First-principles data

| crystal | space group | case | theory | remark | result |
|---|---|---|---|---|---|
| monoclinic HfO$_{2}$ | P2$_{1}$/c | F–Y defect pair (F$_\text{O}$–Y$_\text{Hf}$), in its lowest form at each charge | HSE06 | the supercell may bias an open shell's anisotropy; not checked against measurements | transition level above the valence band top at a hydrostatic volume change of -1.5% (+1/0) 0.261 eV; transition level above the valence band top at a hydrostatic volume change of +1.5% (+1/0) 0.252 eV; transition level above the valence band top at -2% biaxial strain in the (001) plane (+1/0) 0.281 eV; transition level above the valence band top at +2% biaxial strain in the (001) plane (+1/0) 0.264 eV; transition level above the valence band top at -1% strain under uniaxial stress along [100] (+1/0) 0.264 eV; transition level above the valence band top at +1% strain under uniaxial stress along [100] (+1/0) 0.232 eV |
| wurtzite GaN | P63mc | Mn on Ga's site next to P on N's site, in its lowest form at each charge | HSE06 | not checked against measurements | transition level above the valence band top at a hydrostatic volume change of -1.5% (+2/+1) 0.491 eV; transition level above the valence band top at a hydrostatic volume change of +1.5% (+2/+1) 0.487 eV; transition level above the valence band top at -2% biaxial strain in the (001) plane (+2/+1) 0.531 eV; transition level above the valence band top at +2% biaxial strain in the (001) plane (+2/+1) 0.319 eV; transition level above the valence band top at -1% strain under uniaxial stress along [100] in the most favourable orientation (+2/+1) 0.418 eV; transition level above the valence band top at +1% strain under uniaxial stress along [100] in the most favourable orientation (+2/+1) 0.400 eV |
| alpha-Al$_{2}$O$_{3}$ | R$\bar{3}$c | C–Ge defect pair (C$_\text{O}$–Ge$_\text{Al}$), in its lowest form at each charge | HSE06 | the supercell may bias an open shell's anisotropy; not checked against measurements | transition level above the valence band top at a hydrostatic volume change of -1.5% (0/-1) 4.484 eV; transition level above the valence band top at a hydrostatic volume change of +1.5% (0/-1) 4.382 eV; transition level above the valence band top at -2% biaxial strain in the (001) plane (0/-1) 4.500 eV; transition level above the valence band top at +2% biaxial strain in the (001) plane (0/-1) 4.167 eV; transition level above the valence band top at -1% strain under uniaxial stress along [100] in the most favourable orientation (0/-1) 4.441 eV; transition level above the valence band top at +1% strain under uniaxial stress along [100] in the most favourable orientation (0/-1) 4.378 eV |